Formula	Space group	Case	Functional	Remark	Result
wurtzite AlN	P63mc	Sc on Al's site next to interstitial N, charge 0, spin 1/2, about Cs symmetry, nucleus: N with 4 Al at 1.87 to 1.91 Å, 3.01 Å from the atom with the most spin, mean of 2 alike	hybrid DFT (HSE06)	-	¹⁴N principal hyperfine coupling constant (smallest in magnitude) 2.24 MHz; intermediate-magnitude principal value of the ¹⁴N hyperfine tensor 2.25 MHz; largest-magnitude principal value of the ¹⁴N hyperfine tensor 4.42 MHz; core polarisation term of the ¹⁴N isotropic HFCC -0.55 MHz
Si–O bond cleavage in the hafnium silicate cluster model Si(OH)3–OHf(OH)3 by F⁻ in aqueous solution	-	associative pathway, 3 additional explicit waters, etchant concentration 1 mol/L	LC-ωPBE-D3(BJ)/SMD//B3LYP-D4	this method missed its lab check; the change with temperature is unreliable; the metal has fewer neighbors than in many solids, so may react far more easily than its film; the metal may hold too few waters; forms with a further bridge, which can be much lower, were left out	per-bond log10 TST rate (rate in s⁻¹) for 1 M etchant at T = 80 °C 3.9
4H-SiC(000-1):H (1 ML, one H per top C atom)	-	etch step (*Si)3CH + Cl(g) → (*Si)3C• + HCl(g) (Cl• taking H), 0.98 nm² surface cell	rev-vdW-DF2//r2SCAN+rVV10	r2SCAN+rVV10 missed its lab check on barriers; no saddle was found; on the hexagonally stacked one of this polytype's two terraces; semilocal DFT tends to lower or remove radicals' barriers; the gas has taken charge in one state, which semilocal DFT tends to put too low	energy barrier from the adsorbed state 1.15 eV
As2Se3 (amorphous)	-	one H2O molecule, energetically preferred site in one glass model, centered 2.62 Å from the nearest atom of the unperturbed network, closest approach H–Se at 2.44 Å	r2SCAN on r2SCAN+rVV10 geometries	not checked against measurements; a learned potential made the glass	incorporation energy E_inc (free-gas reference, negative means bound) -0.32 eV
formation of 2 OH* from H2O* and O* on the Rh(100) facet	-	-	r2SCAN+rVV10//rev-vdW-DF2	the same calculation in rev-vdW-DF2 missed its lab check; the saddle is mainly another motion than the bond's breaking; the top lies below the separated reactants or products	Ea relative to separately adsorbed reactants -0.06 eV
N2H4* + Br* → NH2NH* + HBr* on the Mo/N-terminated β-Mo2N(001) surface	-	-	harmonic transition-state theory on r2SCAN+rVV10//rev-vdW-DF2	the same calculation in rev-vdW-DF2 missed its lab check on barriers; a lower minimum lies just before the saddle; no saddle, and the path may rise further	common logarithm of the rate constant of the forward reaction in s⁻¹ per site, at 200 °C and unit coverages -4.7; common logarithm of the rate constant of the forward reaction in s⁻¹ per site, at 300 °C and unit coverages -1.5; common logarithm of the rate constant of the forward reaction in s⁻¹ per site, at 400 °C and unit coverages 0.9
amorphous indium-zinc oxide (1:3 In:Zn)	-	O atom (bonded to 1 In and 3 Zn; to 1 In and 2 Zn without the defect; 2.96 Å from the defect) at an O vacancy holding one H (charge +1; as H on metal; the missing O was bonded to 4 Zn; nearest metals Zn at 1.9 Å, Zn at 2.0 Å, Zn at 2.0 Å, Zn at 3.0 Å and Zn at 3.5 Å)	LAK on r2SCAN geometries	such values missed their lab check; a learned potential made the glass	oxygen-17 quadrupolar coupling C_Q 4.49 MHz
a-InGaZnO4 obtained at a quenching rate of 3 K ps⁻¹	-	O atom (neighbours Ga at 1.90 Å (which has 4 O), Ga at 1.98 Å (5 O), In at 2.20 Å (5 O), In at 2.23 Å (5 O); 2.24 Å from the defect) at an O vacancy (charge +2; the missing O was bonded to 3 In; nearest metals In at 1.9 Å, In at 2.3 Å, In at 2.3 Å, Ga at 3.0 Å and Ga at 3.5 Å)	LAK with a full core hole on r2SCAN geometries	such values missed their lab check; a learned potential made the glass	chemical shift of the O K absorption edge onset vs. the same atom with the defect absent -0.01 eV; O K-edge XAS centroid shift vs. the same atom in the defect-free structure -0.39 eV
γ-InSe (R3m) with 6.25 at.% of the In sublattice occupied by Zn (1.1×10^21 cm^-3)	-	bulk van der Waals crystal, ordered neutral dopants on the site next to 3 Se and 1 In in the layer's lower half along z, lattice fixed at undoped-host r2SCAN+rVV10 values, 3m site, without spin-orbit coupling	LAK on r2SCAN+rVV10 geometries	not checked against measurements; another form is close in energy, and other methods may prefer it	free holes per dopant 1
aluminum diffusion along the Σ=13 (510)[001] symmetric tilt boundary of body-centred cubic Mo	-	-	RPBE	the same calculation in r2SCAN missed its lab check; may depend on the cell's width	change in diffusion activation energy from bulk to boundary (direction of lowest activation energy) -1.56 eV; Ea,gb(min) − Ea,bulk + ΔE_seg -1.83 eV
amorphous indium-gallium oxide (2:1 In:Ga)	-	O atom (bonded to 1 In and 3 Ga at 1.87 to 2.44 Å), sample 7, generated by quenching, no defect introduced	LAK on r2SCAN geometries	such values missed their lab check; a learned potential made the glass	oxygen-17 quadrupolar coupling C_Q 2.29 MHz
anion-site S-doped P21/c monoclinic HfO2 at 6.25% of anion sites	-	Hf32O60S4 cell at its equilibrium lattice parameters	r2SCAN+rVV10	-	volumetric mass density 10.120 g/cc; effective infrared-active mode frequency 322 cm⁻¹
Ti(C6H6)2 on Si-precovered (8.8 nm⁻²), Si-terminated C54-TiSi2(111)	-	surface cell area 1.82 nm²	rev-vdW-DF2	this method missed its lab check on clean surfaces; the search may have missed a lower arrangement of the layer	E_ads (negative if bound) -2.01 eV; E_ads − E_ads(clean surface), positive if weaker -0.95 eV
regular Ga-O bond in the near-interface region of SiO2 on the polar surfaces of GaN	-	0.0 Å into the GaN from interface 1, the Ga face, (0001), of GaN against SiO2, total charge 0, reaction: among the atoms of Ga-O + HF, a step that breaks Ga-O, Ga-F and O-H and forms Ga-F, Ga-O and O-H	HSE06 + transition-state theory with a kT/h prefactor	one path at one site in one model; a more direct path may be much lower; not checked against measurements	base-10 logarithm of the zero-point-corrected forward rate in s⁻¹ at 125 °C 7.1; base-10 logarithm of the zero-point-corrected forward rate in s⁻¹ at 400 °C 9.7; log10 k_−1 (k_−1 in s⁻¹, reverse step, ZPE-corrected) at 125 °C -1.1; log10 k_−1 (k_−1 in s⁻¹, reverse step, ZPE-corrected) at 400 °C 4.8
cubic GaAs	-	Rh interstitial defect (Rh_i), M_tot = 1 μ_B at q = 0, M_tot = 0 μ_B at q = -1	hybrid DFT (HSE06)	such values missed their lab check	energy released on relaxing charge state 0 from the equilibrium geometry of charge state -1 to its own 0.37 eV; energy released on relaxing charge state -1 from the equilibrium geometry of charge state 0 to its own 0.48 eV
amorphous GeSe	-	reaction Ge-Ge + H2 → Ge-H + H-Ge of one molecule with one Ge-Ge bond, at one 2.5 Å bond picked for a low product, with the attacked Ge bonded to 3 Se and 1 Ge, and the leaving Ge to 4 Ge at angles of 82°, 107° and 112° to the bond	PBE0-D3(BJ) on r2SCAN+rVV10 geometries	not checked against measurements; a learned potential made the glass	energy of the pre-reaction complex relative to the gas-phase molecule and the bare glass 0.30 eV
clean Si(001)-(2×1) surface	-	band of the antisymmetric Si-H stretch of SiH2 bonded to Cl and Ge (one mode per cell) at the reacting site after the step SiH3Cl(g) → SiH2Cl* + H* (at neighbouring atoms of two dimers in one row (bare Si and bare Ge)), cell area 2.4 nm²	DFT-PBEsol	the product may have lower forms	average length of the stretching bonds 1.497 Å
interfacial N dangling bond backed by three Ga, with H added, in HfO2/GaN(0001)	-	1.2 Å from the HfO2/N-face GaN(000-1) interface (interface 2), on the GaN side	HISS	one site in one model; shallow levels aren't counted; a lower structure may be missing	thermodynamically stable charge state for all Fermi levels in the GaN gap 0.00 e
a regular Hf-O bond near the interface of amorphous HfO2 on monolayer WS2	-	2.2 Å into the amorphous HfO2 from interface 1, total charge 0, reaction: Hf-O + HF → Hf-F + H-O	r2SCAN+rVV10	one path at one site in one model; the start was held apart, and is no minimum; a doubtful saddle; no saddle lies above both ends; only H's modes are counted; not checked against measurements	zero-point energy contribution to the forward reaction barrier for hydrogen (¹H) 0.000 eV; ΔZPE of the forward barrier for D 0.000 eV; ΔZPE of the reverse barrier with hydrogen -0.073 eV; ZPE correction to the reverse activation energy (D) -0.051 eV; zero-point vibrational energy (ZPVE) correction to the energy of reaction, with H 0.073 eV; zero-point energy correction to the reaction energy, with deuterium 0.051 eV
rock-salt-structured CaO with Ca-site Zn substitution (4 in 16 f.u.)	-	single SQS realization, relaxed to zero stress then held at constant strain, P1 symmetry, a ≤ b ≤ c in the pseudocubic frame, monodomain state at 0 K	r2SCAN+rVV10 with PBEsol's Born charges and ε∞	not checked against measurements; functionals give different space groups	a-axis relative permittivity between −1 and +1 MV/cm 32.2; change in a-axis polarization from 0 to 1 MV/cm for the field polarity with the smaller response 2.22 μC/cm²; energy-storage density W at E = 1 MV/cm (E ∥ a, stiffer sense) 1.11 J/cm³
beta-Ga2O3	C2/m	Ca–vacancy defect pair (Ca_Ga–Va_Ga), at Ga sites with 4 O neighbors (average 1.84 Å) and 4 O neighbors (average 1.84 Å), spin moment 3 μB in the +3 charge state and 4 μB in the +2 charge state	DD-r2SCAN	it has rearranged away from the named sites; the same atoms are lower as another defect; the spin is unsure; one charge is never the lowest (negative U)	transition level ε(3+/2+) measured from the VBM 0.93 eV; transition level ε(3+/2+) measured down from the CBM 4.61 eV
La2Hf2O7 (amorphous)	-	reaction Hf-O + H2 → Hf-H + H-O of one molecule with one Hf-O bond, at one 2.15 Å bond picked for a low transition state and for a low product, with the attacked Hf bonded to 6 O, and the leaving O to 2 Hf and 2 La at angles of 90°, 123° and 126° to the bond, with the molecule beside it, before it reacts	r2SCAN+rVV10	a learned potential made the glass; other bonds change too	r(Hf_attacked–O_leaving) 3.87 Å; distance between the attacked Hf and the attacking H of the molecule 2.42 Å; attacking hydrogen–transferred hydrogen separation 0.77 Å; O(leaving)–H(transferred) distance 2.20 Å
SiHCl3 adsorbed on Si-terminated tetragonal MoSi2(112) precovered with 8.1 CO per nm²	-	1.24 nm² cell	rev-vdW-DF2	the surface itself rearranges; the layer rearranges into a lower form than its reference; an adsorbed state may be short-lived; the layer has a lower arrangement that the search missed; may include a further rebuilding of the surface	longest intra-adsorbate Cl-Si bond length 2.06 Å; Si–H bond distance in the adsorbate 1.47 Å
CH3N(CH2)CH3* → CH3N(CH)CH3* + H* over the clean Al-terminated D023-ZrAl3(110) surface	-	-	harmonic transition-state theory on r2SCAN+rVV10//rev-vdW-DF2	the same calculation in rev-vdW-DF2 missed its lab check on barriers	log10 k_fwd (s⁻¹) at 200 °C -0.9; log10 k_fwd (s⁻¹) at 300 °C 1.5; log10 k_fwd (s⁻¹) at 400 °C 3.2; log10 of the reverse reaction rate per site in s⁻¹ at unit coverages and 300 °C 7.7
2H-WS2 (P63/mmc) with a substitutional Ti_W density of 7.7×10²⁰ cm⁻³ (4.17% of the W sublattice)	-	bulk layered structure, superlattice of neutral dopant atoms, dopant-free r2SCAN+rVV10 cell parameters	r2SCAN+rVV10	not checked against measurements	average linear lattice strain if the cell were allowed to relax -0.074 %; relative c-axis expansion expected on cell optimization -0.988 %; basal-plane strain upon cell relaxation 0.383 %; Δa/a per unit doping concentration -0.97 Å^3; calculated lattice-strain component of ΔEg upon doping -0.056 eV
h-BN	P6_3/mmc	Be–H defect pair (Be_B–H_i), at the measured lattice, charge 0, atom: N with 2 B at 1.40 to 1.41 Å and 1 Be at 1.54 Å, 1.5 Å from the defect	PBEsol ΔSCF on r2SCAN geometries	such values missed their lab check	N 1s core-electron binding energy shift (ΔCEBE) relative to the pristine lattice -1.34 eV
bimolecular oxidative-addition reaction between Rh(CH2CHCH2)(CO)2(g) and N2H4(g) producing Rh(CH2CHCH2)(NH2)2(CO)2(g)	-	-	ωB97M-V//ωB97X-D3(BJ)	this method missed its lab check on transition metals' reaction enthalpies; a species has a lower, rearranged form	ΔrH(298 K) 39.3 kJ/mol; ΔG_rxn (100 °C, 1 bar) 100.7 kJ/mol; ΔG_rxn (200 °C, 1 bar) 116.7 kJ/mol; ΔG_rxn (300 °C, 1 bar) 132.2 kJ/mol; ΔG_rxn (400 °C, 1 bar) 147.4 kJ/mol
amorphous Ga-Zn oxide (Ga:Zn = 2:1)	-	O atom (bonded to 3 Ga; 3.05 Å from the defect) at interstitial H (charge -1; as a hydroxyl; nearest metals Ga at 2.4 Å, Zn at 2.4 Å, Zn at 2.5 Å, Ga at 3.0 Å and Ga at 3.4 Å)	DFT (r2SCAN)	such values missed their lab check; a learned potential made the glass; metals trap two of the electrons; includes a lasting rearrangement of the glass	oxygen-17 quadrupolar coupling C_Q 5.90 MHz; electric-field-gradient (EFG) asymmetry η 0.56
first intermediate in the aqueous cleavage of the Si-N bond of Si(NH2)2-NH in the ring Si(NH2)2NH(SiH2NH)3 (a cluster model of silicon nitride) by HF with H3O⁺	-	3 further explicit waters, etchant at 1 mol/L, its parts already together, associative path; at this point: adduct	ωB97M-V/SMD//B3LYP-D4	-	Wiberg bond index of the Si–N bond to the leaving group 0.81; intrinsic atomic orbital partial charge on the central silicon atom 1.73 e; IAO charge q(N) of the leaving atom -1.17 e; Wiberg bond index of the newly formed Si–O bond 0.44
monoclinic ZrO2	P2_1/c	La–N defect pair (La_Zr–N_O), lowest-energy configuration for each charge state	DD-r2SCAN	its two charges lie on unlike sites or axes; not checked against measurements	transition level ε(+/0) measured from the VBM 2.49 eV; pressure coefficient of ε(+1/0) − EV -22 meV/GPa; pressure coefficient of the (+1/0) transition level relative to the conduction band, as depth below the CBM 24 meV/GPa
amorphous Si3N4 with surface NH2 (4.3 nm⁻²) and NH (4.3 nm⁻²)	-	band of the N-H stretch of hydrogen-bonded NH bonded to two Si (one mode per cell) at the reacting site before the step N-H* + Hf(NMe2)4 → N-Hf(NMe2)3* + HNMe2, cell area 1.2 nm²	r2SCAN+rVV10	not checked against measurements; one small patch, and a learned potential made the glass	IR intensity per cell with the field normal to the surface 29 km/mol
amorphous indium-gallium oxide (1:2 In:Ga)	-	O atom (bonded to 2 In and 2 Ga; 3.19 Å from the defect) at an O vacancy (charge +2; the missing O was bonded to 2 In and 1 Ga; nearest metals Ga at 2.2 Å, In at 2.5 Å, Ga at 2.5 Å, In at 2.9 Å and In at 3.5 Å)	LAK on r2SCAN geometries	such values missed their lab check; a learned potential made the glass	oxygen-17 quadrupolar coupling C_Q -2.78 MHz